{"compound": "Y3In5N8", "space_group": "Cmm2", "system": "ε_biax = -2.4% in the (001) plane", "method": "LDA", "strain energy [meV per atom]": 18.64, "average in-plane stress (σ_xx + σ_yy)/2 (tensile > 0) [GPa]": -9.590}